First-principles data

compound; space group; method; result
zirconium oxide ZrO2; Pca21, orthorhombic; mBJ; hole effective mass (harmonic mean over directions) 2.132 m_e
C6H14Fe2N4O4S2; P-1, triclinic; HISS; calculated band gap 2.79 eV